Compound	Case	Functional	Remark	Result
pristine (010) face of beta-Ga2O3	band of the antisymmetric deformation of CH3 bonded to Si (mixed with the umbrella of CH3 bonded to N; 6 modes per cell) at the reacting site after the step SiMe3(NMe2) → SiMe3* + NMe2*, computational cell 1.4 nm² in area	PBEsol	not checked against measurements; the product may have lower forms; rough, from few k-points	infrared intensity (per cell, summed over both in-plane directions) 26 km/mol
bare W(110)	band of the symmetric W-C stretch of C bonded to O and three W (one mode per cell) at the reacting site after the step Mo(CO)6 → Mo(CO)5* + CO*, 1.1 nm² cell	rev-vdW-DF2	not checked against measurements; the product may have lower forms	infrared intensity (per cell, field normal to the surface) 0.1 km/mol
hydroxylated (0001) surface of α-Al2O3 at a bridging OH coverage of 15.3 nm⁻²	band of the antisymmetric Mo-F stretch of F bonded to Mo (mixed with the Mo-O stretch of OH bonded to Mo; the higher in wavenumber of 2 such; one mode per cell) at the reacting site after the step O-MoF5* + H2O → O-MoF4(OH)* + HF (earlier: MoF6 binds at O-H and loses F as HF), computational cell 1.4 nm² in area	PBEsol	not checked against measurements; the product may have lower forms; less sure, as it couples to atoms that were held; rough, from few k-points	infrared intensity (per cell, summed over both in-plane directions) 250 km/mol
H/Si(110) (H-capped everywhere but the reacting site)	band of the scissor of SiH2 bonded to C and Ge (one mode per cell) at the reacting site after the step SiH3CH3(g) → SiH2CH3* + H* (at two bonded surface atoms (bare Ge and bare Ge)), computational cell 1.3 nm² in area	PBEsol	not checked against measurements; the product may have lower forms; rough, from few k-points	infrared intensity (per cell, summed over both in-plane directions) 140 km/mol
α-cristobalite SiO2(101) with 4.9 single silanols per nm²	band of the C-H stretch of CH bonded to two C and O (3 modes per cell) at the reacting site after the step O-H* + Hf(OiPr)4 → O-Hf(OiPr)3* + iPrOH, 1.6 nm² cell	r2SCAN+rVV10	not checked against measurements; the product may have lower forms	infrared intensity (per cell, field normal to the surface) 40 km/mol
β-Si3N4(0001) functionalized with NH2 at 6.0/nm² and NH at 6.0/nm²	band of the rock of CH3 bonded to C (mixed with the rock of CH3 bonded to N; one mode per cell) at the reacting site after the step N-Hf(NH2)(NEtMe)2* + NH3 → N-Hf(NH2)2(NEtMe)* + HNEtMe (earlier: Hf(NEtMe)4 binds at N-H and loses NEtMe as HNEtMe, then NH3 replaces the grafted group's NEtMe with NH2, releasing HNEtMe), computational cell 1.5 nm² in area	rev-vdW-DF2	not checked against measurements; the product may have lower forms	infrared intensity (per cell, field normal to the surface) 0.1 km/mol
hydroxylated monoclinic HfO2(-111), with 2.3 terminal OH and 2.3 bridging OH per nm²	band of the bend of OH bonded to Hf (one mode per cell) at the reacting site before the step O-H* + O-MoO2Cl* → (O)2MoO2* + HCl (earlier: MoO2Cl2 binds at O-H and loses Cl as HCl), 1.3 nm² cell	rev-vdW-DF2	not checked against measurements; other bonds also changed, which the equation doesn't show	infrared intensity (per cell, field normal to the surface) 16 km/mol
Ru(0001) (clean)	band of the skeletal bend at CH bonded to two C and Ru (mixed with the Ru-C stretch of CH bonded to two C and Ru; the lower in wavenumber of 2 such; one mode per cell) at the reacting site after the step C5H5* → C5H4* + H* (earlier: Cp is adsorbed alone), computational cell 1.0 nm² in area	r2SCAN+rVV10	not checked against measurements; the product may have lower forms	infrared intensity (per cell, field normal to the surface) 0.0 km/mol
clean GaN(10-10) slab	band of the rock of CH3 bonded to N (the 3rd highest in wavenumber of 3 such; one mode per cell) at the reacting site after the step Hf(NMe2)4 → Hf(NMe2)3* + NMe2*, computational cell 1.0 nm² in area	rev-vdW-DF2	not checked against measurements; the product may have lower forms	infrared intensity (per cell, field normal to the surface) 1.1 km/mol
a-InGaZnO4 (6.9 OH/nm²)	band of the O-H stretch of OH bonded to Ga (one mode per cell) at the reacting site after the step O-AlCl2* + H2O → O-AlCl(OH)* + HCl (earlier: AlCl3 monomer binds at O-H and loses Cl as HCl), computational cell 1.2 nm² in area	PBEsol	not checked against measurements; one small patch, and a learned potential made the glass; the product may have lower forms	infrared intensity (per cell, field normal to the surface) 12 km/mol
Ag(111) (clean)	band of the skeletal bend at N bonded to two Ag and two C (mixed with the rock of CH3 bonded to N; one mode per cell) at the reacting site after the step SiMe3(NMe2) → SiMe3* + NMe2*, computational cell 1.2 nm² in area	rev-vdW-DF2	not checked against measurements; the product may have lower forms	infrared intensity (per cell, field normal to the surface) 0.1 km/mol
Si0.5Ge0.5(100), with OH on each dimer's Si and H on its Ge, on alternate sides of the row	band of the symmetric Si-C stretch of CH3 bonded to Si (mixed with the symmetric Si-O stretch of O bonded to two Si; the higher in wavenumber of 2 such; one mode per cell) at the reacting site after the step O-H* + SiMe3(NMe2) → O-SiMe3* + HNMe2, computational cell 1.2 nm² in area	PBEsol	not checked against measurements; one random arrangement of the alloy; the product may have lower forms	infrared intensity (per cell, field normal to the surface) 0.4 km/mol
zinc-blende ZnS(110), with one H2S for each top Zn, a third of them split into SH and H	band of the S-H stretch of hydrogen-bonded SH2 bonded to Zn (one mode per cell) at the reacting site before the step S-H* + SiMe3(NMe2) → S-SiMe3* + HNMe2, 1.2 nm² cell	r2SCAN+rVV10	not checked against measurements	infrared intensity (per cell, field normal to the surface) 37 km/mol
bare buckled-dimer Ge(100)-p(2×2) surface	band of the skeletal bend at Ge bonded to three Ge and N (mixed with the motion of the slab's own bonds; torsion of CH3 bonded to N; one mode per cell) at the reacting site after the step SiMe3(NMe2) → SiMe3* + NMe2*, computational cell 1.3 nm² in area	PBEsol	not checked against measurements; the product may have lower forms	infrared intensity (per cell, field normal to the surface) 0.0 km/mol
bare Mo(110)	band of the symmetric C-H stretch of CH3 bonded to In (one mode per cell) at the reacting site after the step InMe3 → InMe2* + Me*, 1.1 nm² cell	r2SCAN+rVV10	not checked against measurements; the product may have lower forms	infrared intensity (per cell, field normal to the surface) 8.8 km/mol
bare Ir(111)	band of the skeletal bend at CH bonded to two C and Ir (mixed with the skeletal bend at Ir bonded to two C and 9 Ir; bend of CH bonded to two C and Ir; the highest in wavenumber of 3 such; 2 modes per cell) at the reacting site before the step C5H5* + H* → CpH (earlier: CpH dissociates at a bond to H), 1.0 nm² cell	r2SCAN+rVV10	not checked against measurements	infrared intensity (per cell, field normal to the surface) 0.6 km/mol